With r2SCAN, we obtain for an O atom (bonded to 1 In and 2 Ga; 2.86 Å from the defect) at an O vacancy holding two H (charge 0; as two H on metals; the missing O was bonded to 1 In, 1 Ga and 1 Zn; nearest metals Zn at 2.1 Å, In at 2.1 Å, Zn at 2.7 Å, Ga at 3.0 Å and Ga at 3.1 Å) in a-InGaZnO₄ cooled at a rate of 3 × 10¹² K/s (remark: not checked against measurements; a learned potential made the glass; with the core hole its sign may differ) an O 1s binding energy shift in the initial-state approximation, relative to the O mean in the pristine film of 0.41 eV and an initial-state ΔBE(O 1s) vs. the same atom without the defect of 0.15 eV.